Within rev-vdW-DF2, the reaction cyclo[CH2CH2CH2CH2CH2CH2CHCH]* → cyclo[CH2CH2CH2CHCH2CH2CHCH]* + H* on Pt(111) is found to have a d(C–H) at the transition state for the bond being cleaved of 1.48 Å, an absolute value of the transition-state imaginary frequency, frozen slab of 891 cm-1, a q_ads(TS), net Bader charge of 0.26 e and a ΔE_ZPE‡ for the forward reaction of -0.21 eV.
Within r2SCAN+rVV10, the reaction S(g) → S(surface) on copper (100) surface, bare before adsorption, with 7.9 × 10¹⁴ S atoms/cm² adsorbed (periodic surface cell, 1.01 nm² in area) (remark: this method missed its lab check) is found to have a mean energy of reaction for building up this coverage from zero of -4.70 eV.
A Ga atom (bonded to 4 O; 3.34 Å from the defect) at an O vacancy (charge +2; the missing O was bonded to 2 In and 1 Ga; nearest metals In at 1.4 Å, In at 2.5 Å, Zn at 2.9 Å, Ga at 3.0 Å and Zn at 3.3 Å) in a-InGaZnO (In:Ga:Zn = 5:1:3) was studied in r2SCAN (remark: not checked against measurements; a learned potential made the glass; includes a lasting rearrangement of the glass; without the cell's charged background, about 0.2 eV higher per unit of positive charge; with the core hole its sign may differ), where its Ga 1s BE shift (initial state only) vs. mean Ga BE of the defect-free film equals 0.16 eV and its initial-state chemical shift of the Ga 1s XPS binding energy from the same atom's defect-free value equals -0.32 eV.
Within HSE06-D3(BJ)//r2SCAN+rVV10, the reaction SH* → S* + H* (decomposition of an adsorbed fragment; the group's H moves to a surface As atom that is three or more bonds from its site, and its S atom bonds to a surface Al atom that is two bonds from its site) at two bonded surface atoms (Al-SH and As-H) on otherwise clean AlAs(110) (1.36 nm² cell) (remark: not checked against measurements) is found to have a reaction energy (to the product, at the best site found) of 0.55 eV.
Al(N(CH3)2)(dmap) adsorbed on Al-terminated NiAl(100) (dmap: 1-dimethylamino-2-propoxide) was studied in optB88-vdW//rev-vdW-DF2 (remark: the same calculation in rev-vdW-DF2 missed its lab check), where its formation energy relative to Al(s), CH4(g), H2O(g), NH3(g) and H2(g) equals 1.72 eV.
Within r2SCAN+rVV10, W_1 on Pd(100) (remark: this method missed its lab check on barriers; the adatom is metastable, as it's lower once it enters or rearranges the surface; the slab's magnetism may be an artefact) is found to have a hopping barrier along the easiest diffusion direction of 2.191 eV and an activation energy for adatom exchange with a surface atom of 0.000 eV.
Within HSE06, Zr incorporated on the Ga sublattice (Zr_{Ga}) in zinc-blende gallium(III) phosphide (F-43m, #216) (charge -1, spin 1, about Td symmetry, nucleus: P with 4 Ga at 2.35 to 2.36 Å, 5.98 Å from the atom with the most spin, mean of 12 alike) (remark: the isotropic part lacks core polarization) is found to have a ³¹P isotropic hyperfine interaction a_iso of 7.66 MHz and a ³¹P anisotropic hyperfine coupling constant b (A∥ = a + 2b) of 0.70 MHz.
A N–Ti defect pair (N_{O}–Ti_{Hf}) in ordered Hf0.5Zr0.5O2 (Pc, #7) (polar orthorhombic phase, Hf and Zr in alternate (001) planes, charge 0, spin 1/2, on the O site with 2 Hf and 1 Zr at a mean 2.11 Å, about C1 symmetry, nucleus: Zr with 6 O at 2.02 to 2.27 Å and 1 N at 2.29 Å, 2.29 Å from the atom with the most spin) was studied in r2SCAN on HSE06 geometries (remark: this charge is never the stable one), where its net spin within the atom's Voronoi cell equals -0.007 electrons.
Within HISS, Ru incorporated on the Ti sublattice (Ru_{Ti}) in antiferrodistortive strontium titanium oxide (M_tot = 2 μ_B at q = 0, M_tot = 1 μ_B at q = -1) (remark: the carrier changes its orbital on the way; depends on the cell's size; may include a distortion of the host itself; such barriers missed their lab check, and real ones can be far lower) is found to have an electron capture barrier from Marcus theory (initial charge state 0) of 0.04 eV and a hole capture barrier from Marcus theory (initial charge state -1) of 0.83 eV.
Within HSE06, a C–Cl defect pair (C_{O}–Cl_{O}) in monoclinic zirconium oxide (charge 0, spin 1/2, on the O site with 4 Zr at a mean 2.21 Å and the O site with 3 Zr at a mean 2.09 Å, about C1 symmetry, nucleus: O with 4 Zr at 2.14 to 2.36 Å, 2.76 Å from the atom with the most spin) (remark: this charge is never the stable one) is found to have a ¹⁷O HFC principal value A_ii (lowest in magnitude) of -2.29 MHz, a ¹⁷O A-tensor eigenvalue of intermediate magnitude of -2.54 MHz, a largest-magnitude principal value of the ¹⁷O hyperfine tensor of -10.1 MHz and an A_iso^core(¹⁷O) of 1.92 MHz.
An O atom (bonded to 2 Ga and 1 Zn; to 3 Ga and 1 Zn without the defect; 3.06 Å from the defect) at an O vacancy (charge +2; the missing O was bonded to 2 Ga and 1 Zn; nearest metals Ga at 2.1 Å, Zn at 2.1 Å, Ga at 2.5 Å, Zn at 2.8 Å and Ga at 3.1 Å) in a-Ga-Zn-O (cation ratio Ga:Zn = 2:1) was studied in LAK on r2SCAN geometries (remark: such values missed their lab check; a learned potential made the glass; includes a lasting rearrangement of the glass), where its ¹⁷O quadrupole coupling constant (C_Q) equals 4.00 MHz.
the surface step Ir(cyclo[CCH2CH2CHCHCH2CH2CH])* → Ir* + cyclo[CCH2CH2CHCHCH2CH2CH]* on O-precovered Ir(211) (3.7 O nm⁻²) (slab area 1.09 × 10⁻¹⁴ cm² per cell) was studied in rev-vdW-DF2 (remark: this method puts whole depositions too far uphill), where its surface reaction energy ΔE, each adsorbate in its own cell equals 0.98 eV.
Within r2SCAN, Hf migration by the vacancy mechanism in RuAl (Pm-3m) (on Al's site, paired with a vacancy of Al) (remark: not checked against measurements; a structure wasn't relaxed in its final electronic state; activation energies built on it missed their lab check) is found to have a 3D migration barrier of 3.59 eV and an energy of the highest solute–vacancy exchange transition state above the lowest-energy solute–vacancy pair of 3.59 eV.
Within RPBE on r2SCAN geometries, Mg diffusion by exchange with a vacancy in molybdenum disilicide (I4/mmm, #139) (substituting for Si, as a complex with a vacant Si site) (remark: not checked against measurements; activation energies built on it missed their lab check) is found to have an in-plane migration barrier, (001) plane of 0.70 eV, an upper bound on the 3D migration barrier of 1.90 eV and an energy of the highest solute–vacancy exchange transition state above the lowest-energy solute–vacancy pair of 0.33 eV.
Within rev-vdW-DF2, the band of the bend of NH bonded to two Si (2 modes per cell) at the reacting site before the step N-H* + Hf(NMe2)4 → N-Hf(NMe2)3* + HNMe2 on β-phase Si3N4 (10-10) surface with areal densities of 4.5 NH2/nm² and 4.5 NH/nm² (computational cell 1.3 nm² in area) (remark: such values missed their lab check in r2SCAN+rVV10) is found to have an ω_harm (intensity-weighted mean) of 1139 cm-1.
the reaction iPr-amd* → CH3CH(CH3)NC(CH3)N* + CH3CHCH3* on Al/Cu-terminated θ-CuAl2(101) (iPr-amd: N,N'-diisopropylacetamidinate) was studied in RPBE//rev-vdW-DF2 (remark: not checked against measurements), where its surface reaction energy ΔE, each adsorbate in its own cell equals -0.63 eV.
Be diffusion by exchange with a vacancy in ruthenium metal (P63/mmc, #194) (substituting for Ru, as a complex with a vacant Ru site) was studied in r2SCAN, where its Q_Bader(Be), lowest-energy state equals 1.39 e, its magnetic moment of Be in the lowest-energy state equals 0 μ_B, its relaxation volume in the lowest-energy state equals -7.0 Å3 and its shortest Be-Ru distance in the lowest-energy state equals 2.58 Å.
An ordered monolayer of the phosphonic acid C8H19O3P (R-PO(OH)2 → RPO3H* + ½ H2, R = octyl) on bare CoSi2(111), ending in a Si-Co-Si trilayer was studied in rev-vdW-DF2 (remark: not checked against measurements; a small difference, which magnifies errors; at one density or more, a packing that reacted further is lower, so the layer may not last; at one density or more, a proton has passed between the heads, so the equation gives their average form; at one density or more, includes a rearrangement of the surface), where its differential reaction energy per molecule from 3.28 to 4.10 molecules/nm² (negative = favorable) equals -2.8 eV.
Within rev-vdW-DF2, an ordered monolayer of the amine C6H7N (R-NH2 → RNH2*, R = phenyl) on bare Re(0001) surface (4.36 molecules per square nanometre, with 2 in the computational cell) (remark: this kind of calculation missed its lab check; not every molecule is bonded to the surface) is found to have a monolayer thickness (top atom of the uncoated surface to top atom of the molecules, excluding H) of 5.9 Å.
Within HSE06-D3(BJ)//r2SCAN+rVV10, the reaction O-H* + AlMe3 → O-AlMe2* + CH4 (first ligand exchange) on OH- and H-covered GaAs(110), each outermost Ga bearing one OH and each outermost As one H (slab model with a 1.35 nm² lateral cell) (remark: not checked against measurements) is found to have an adsorption energy of the reactant before it reacts (negative values mean binding) of -1.61 eV, a reaction energy from separated reactants to separated products of -2.66 eV, an energy of the adsorbed products relative to the separated reactants, before desorption of -2.88 eV and a desorption energy E_des (gaseous product) of 0.22 eV.
An O atom (bonded to 2 In and 1 Zn; 3.43 Å from the defect) at an O vacancy (charge 0; the missing O was bonded to 2 In and 2 Zn; nearest metals Zn at 1.6 Å, In at 1.9 Å, In at 2.4 Å, Zn at 2.6 Å and Ga at 3.3 Å) in a-InGaZnO (In:Ga:Zn = 1:1:2) was studied in r2SCAN (remark: not checked against measurements; a learned potential made the glass; with the core hole its sign may differ), where its O 1s BE shift (initial state only) vs. mean O BE of the defect-free film equals -0.86 eV and its initial-state chemical shift of the O 1s XPS binding energy from the same atom's defect-free value equals 0.07 eV.
Within HSE06, a Mg–Si defect pair (Mg_{Si}–Si_{C}) in 4H-silicon carbide (P63mc, #186) (hexagonal (h) Si site and quasicubic (k) C site, spin moment 2 μB (q = +2) and 1 μB (q = +1), metastable at q = +2) (remark: it has rearranged away from the named sites; one charge is never the lowest (negative U); such energies were too low in their lab check) is found to have a vertical PL energy, conduction band electron captured by the defect at q = +2 of 1.60 eV, an E_opt (vertical), electron photoionization to the conduction band from charge +1 of 2.93 eV, a vertical emission energy for radiative hole capture at charge state +1 of 0.21 eV and a Franck-Condon photoionization energy for hole release from charge +2 of 1.54 eV.
Within ωB97M-V//ωB97X-D3(BJ), the gas-phase protolysis TaH3Cp2 + CH3SH → TaH3(CH3S)Cp + CpH is found to have a ratio of the Eckart tunneling-corrected to the uncorrected rate constant for the highest TS at 100 °C of 1.7, a ratio of the Eckart tunneling-corrected to the uncorrected rate constant for the highest TS at 200 °C of 1.4, a ratio of the Eckart tunneling-corrected to the uncorrected rate constant for the highest TS at 300 °C of 1.2 and a ratio of the Eckart tunneling-corrected to the uncorrected rate constant for the highest TS at 400 °C of 1.2.
Within optB88-vdW//rev-vdW-DF2, the reaction Rh(CH2CHCH2)(CO)2* → Rh(CO)2* + CH2CHCH2* on Si-terminated MnP-type RhSi(011) (axes b < a < c) precovered with 20.2 Rh per nm² (slab area 1.58 × 10⁻¹⁴ cm² per cell) (remark: the same calculation in rev-vdW-DF2 missed its lab check on clean surfaces' barriers; an adsorbed state may be short-lived; it may split as it lands; the surface itself rearranges) is found to have an E_TS − E_IS, with the adsorbed reactant as initial state of 0.16 eV.
Mg impurity in N3 Nb4 (I4/mmm, #139) (Δμ_i ≤ 0 and vacancy E_f ≥ 0 as the only bounds on the rich limits, no limits from other compounds) was studied in r2SCAN (remark: not checked against measurements), where its activation energy for interstitial diffusion at equilibrium under Nb-rich conditions, referenced to the most stable site equals 9.03 eV and its activation energy for interstitial diffusion at equilibrium under N-rich conditions, referenced to the most stable site equals 10.66 eV.
Within r2SCAN ΔSCF on r2SCAN+rVV10 geometries, a surface Ti atom (bonded to 6 Si, and to O of the adsorbate; 0.1 Å below the adsorbate-free surface's top heavy atom) beside reacted Mo(CO)6 (split into C6MoO5 (on Si and Ti) and O (on Si and Ti)) on bare C54-TiSi2(001) (coverage 0.64 per nm²) (remark: its lab check passed, but had no case like this; the thin slab distorts; the surface is metastable, as it has a lower form; other products may be lower) is found to have a Ti 2p3/2 core-level shift with respect to the substrate line of 0.42 eV, a Ti 2p3/2 initial-state shift vs. the substrate line of 0.80 eV and a final-state component of the Ti 2p3/2 CLS (referenced to the substrate line) of -0.38 eV.
Within HSE06, Pca21 ZrO2 with Se replacing 3.12% of the anions (zero stress, Zr32O62Se2 supercell, single domain, axis 1 ∥ long axis, axis 3 ∥ P (fluorite reference)) (remark: not checked against measurements) is found to have a second-order elastic constant C11 of 332 GPa, a second-order elastic constant C22 of 342 GPa, a second-order elastic constant C33 of 343 GPa, a second-order elastic constant C23 of 120 GPa, a second-order elastic constant C13 of 94 GPa and a second-order elastic constant C12 of 143 GPa.
Within PBEsol ΔSCF on r2SCAN+rVV10 geometries, an N atom (in H3N2Ni; bonded to H, N and Ni; accepting an H bond from O) of the adsorbed product of the step O-Ni(acac)* + N2H4 → O-Ni(NHNH2)* + Hacac (earlier: Ni(acac)2 binds at O-H and loses acac as Hacac) on (101) face of alpha-cristobalite SiO2 carrying 4.9 hydroxyls per square nanometre as single silanols (surface concentration Γ = 0.61 nm⁻²) (remark: its lab check passed, but had no case like this; the product may have lower forms) is found to have a N 1s core-level binding energy (CLBE, from the surface's pre-adsorption vacuum level, aligned to one measured peak) of 406.03 eV.
Within HSE06 on r2SCAN geometries, cerium-doped α-Ga2O3 (R-3c), 6.25% Ga-site substitution, 2.6×10²¹ cm⁻³ (periodic neutral impurities, r2SCAN lattice of the undoped host, spin-orbit coupling neglected) (remark: not checked against measurements; one dopant per cell can't show mixed charge states) is found to have a number of free carriers each dopant contributes to the host bands of 0.00.
The reaction P-O + CH3OH → P-OCH3 + H-O of one molecule with one P-O bond in phosphosilicate glass (P/Si molar ratio 0.125, simulated as Si32P4O74) (one scissile bond (1.59 Å, chosen for a low TS), attacked P center bound to 4 O, leaving-group O to 1 P and 1 Si at 136° to the scissile bond) was studied in r2SCAN on r2SCAN+rVV10 geometries (remark: not checked against measurements; the glass is a bond-switching model), where its reactant complex energy with respect to the isolated molecule and the empty glass equals -0.16 eV.
nitrogen vacancy (V_N) in the vicinity of the HfO2/GaN(0001) interface (distance from interface 1 1.5 Å, within GaN, (0001) Ga-face in contact with HfO2) was studied in r2SCAN (remark: one site in one model; a metastable level in HSE06; the defect moves or rebonds away from this site; includes a wider rearrangement of the stack; the same calculation in HSE06 missed its lab check), where its +3/+2 trap level above the GaN valence band edge equals 1.20 eV and its +2/+1 trap level above the GaN valence band edge equals 0.95 eV.
the reaction SiH3N(CH3)2* → N(CH3)2* + SiH3* on Ni-terminated δ-Ni2Si(100) (axes b < a < c) precovered with 2.9 PF3 per nm² (slab area 1.05 × 10⁻¹⁴ cm² per cell) was studied in r2SCAN+rVV10//rev-vdW-DF2 (remark: the same calculation in rev-vdW-DF2 missed its lab check on clean surfaces' barriers), where its transition-state energy relative to the gas-phase reactant equals -1.44 eV and its ΔE_a,app (covered − clean), with gas-phase reference states equals 0.18 eV.